First-principles data

Formula, Space group, Functional, Remark, Formation energy per atom [eV/atom], expt.
Ca3ZnAl3In2, P-62m, TM, doubtful: it includes the strain energy of another functional's geometry, -0.27, -
Fr₂Se₃, Cmc2₁, r²SCAN, -, -0.94, -
β1-Cu3Al, Fm-3m, HSE06, doubtful: it includes the strain energy of another functional's geometry, -0.19, Cu3Al (phase not stated): formation enthalpy = -16.8 kcal/mol (298 K)
ordered TiTe₀.₇₅Se₀.₂₅, C2, LAK, doubtful: it includes the strain energy of another functional's geometry, -0.61, -
YHCl₂, P6₃/mmc, RPA@r2SCAN, doubtful: it includes the strain energy of another functional's geometry, -2.02, -
CuMo₂Ti₃, P4/mmm, HSE06, -, -0.05, -
InTlH₂S₂, P1̄, MACE-MPA-0+D3(BJ) (machine-learned potential), doubtful: it relaxed to a cell whose proportions differ from the given one's by over 8%, -0.30, -
Hg₅SSeTe₃, Cm, TPSS, doubtful: it includes the strain energy of another functional's geometry, -0.11, -
Ge₇S₅SeTe, R3m, LDA, -, -0.27, -
AlMoTi₂N₂, Imm2, r2SCAN+SOC, -, -0.91, -
Ga₂CaSiP₃N, Cm, OFR2, -, -0.54, -
Ga₂AlLa₃Sr₃Si₃, C2, mBEEF, doubtful: it includes the strain energy of another functional's geometry, -0.55, -
NbOIBr₂, C2, optB88-vdW, -, -1.86, -
Zn₂SnPbTe₄, I4̄, PET-OMAD-S (machine-learned potential), -, -0.18, -
TiMoC, Cm, PET-OMAD-S (machine-learned potential), -, -0.56, -
LiCa₂SrN, P4/mmm, LDA, doubtful: it includes the strain energy of another functional's geometry, -0.50, -
Al₃W₈B, P422, PBEsol, -, 0.12, -
AgZnPd₄Ca₄, C2/m, optB86b-vdW, doubtful: it includes the strain energy of another functional's geometry, -0.66, -
Y₂CN₂O₂, P3̄m1, r²SCAN, -, -2.43, -
Ba2AgO2Cl, R-3m, PBEsol, -, -2.11, -
InZnNbHf, P4mm, SCAN, doubtful: it includes the strain energy of another functional's geometry, -0.19, -
Al4P3N, R3m, PBEsol, -, -0.56, -
MoW₂B₂, P4/mbm, MS1, -, -0.23, -
ordered AlAs₀.₂₅Sb₀.₇₅, Amm2, PET-MAD-S 1.6 (machine-learned potential), -, -0.32, -
InCu₂BTe₂Se₂, P1, PBEsol, -, -0.11, -
Ga₂GeTe₄, C2/m, LDA, -, -0.12, -
SnMg₂GeAs₄, I4̄, PBEsol, -, -0.25, -
GaNi₄Hf, Cmmm, HSE06, -, -0.37, -
Re2MoS5Te, Cm, revTPSS, doubtful: it includes the strain energy of another functional's geometry, -0.40, -
SnCdCa, P6₃mc, vdW-DF-cx, -, -0.58, -
CsInO2, R-3m, RPA@r2SCAN, -, -1.69, -
InScO₃, Pmn2₁, MACE-MPA-0 (machine-learned potential), -, -2.51, -